{"compound": "hafnium zirconium sulfide (HfZrS)", "space_group": "Imm2", "method": "GGA-PBEsol", "energy of mixing ΔE_mix (reference states: Hf2S and Zr2S, both in space group P63/mmc) [meV per atom]": 0.356}